Calculated properties

At the DFT (PBEsol) level, B3CNb3Ta [Cm, no. 8] (remark: doubtful: the cell and its end members may not have kept one structure) shows an alloy formation enthalpy from the Cm parent compounds TaNb3B4 and TaNb3C4 of 165.6 meV/atom.
At the PET-OMat-S (machine-learned potential) level, GaIn3N7Sc3 [R3m, no. 160] (-0.5% equibiaxial strain in (0001)) shows a strain energy per atom of 0.791 meV/atom and a mean in-plane stress σ∥ (positive = tensile) of -2.137 GPa.
At the DFT (LDA) level, CaCuPtSr [F-43m, no. 216] shows a density of states within about 0.2 eV of the Fermi energy of 0.531 states/eV per atom and a ⟨vF⟩ of 5.939 10⁵ m/s.
At the DFT (PBEsol) level, rhombohedral KNbO3 [R3m] (+1.5% uniaxial strain along [1-100]) shows a calculated minimum direct band gap of 2.817 eV.
According to mBEEF, InY2 [P6_3/mmc, no. 194] (uniaxial [1-100] strain of +2.4%) has a density of states within about 0.2 eV of the Fermi energy of 1.271 states/eV per atom.
At the hybrid DFT (HSE06) level, Al2Co9Ga [Immm, no. 71] (remark: doubtful: the cell isn't fully relaxed) shows a calculated VBM–CBM gap of 0.00 eV.
According to DFT (r2SCAN), Mn2PdPt [P4/mmm, no. 123] (remark: not the ground state) has a wavenumber of the lowest-lying optical phonon at the Brillouin zone centre (negative if imaginary) of 121.0 cm⁻¹.
At the HISS level, NiSiTa [F-43m, no. 216] (-2% equibiaxial strain in (001)) shows a cell volume per atom of 14.4 A^3/atom.
At the TM level, AlLaPd2 [R-3m, no. 166] shows a density of states within about 0.2 eV of the Fermi energy of 0.562 states/eV per atom and a ⟨vF⟩ of 5.248 10⁵ m/s.
At the DFT (PBEsol) level, Y2HfTi3Ir4 [C222] (+1.6% uniaxial strain along [100]) shows a density of states within about 0.2 eV of the Fermi energy of 0.964 states/eV per atom, a strain energy per atom of 1.959 meV/atom and a uniaxial tensile stress (negative in compression) of 2.054 GPa.
According to DFT (PBEsol), SrAc2S2H4 [I4/mmm] has a C13 of 36.21 GPa, a C33 of 76.04 GPa, a C44 of 38.94 GPa, a ν (Hill average) of 0.233, an aggregate compressional wave velocity VP of 4.342 km s⁻¹ and a transverse wave speed cT in a polycrystalline solid of 2.562 km s⁻¹.
At the PET-OMat-S (machine-learned potential) level, AgNiSn [P4_2/mmc, no. 131] shows a wavenumber of the lowest-lying optical phonon at the Brillouin zone centre (negative if imaginary) of 23.48 cm⁻¹.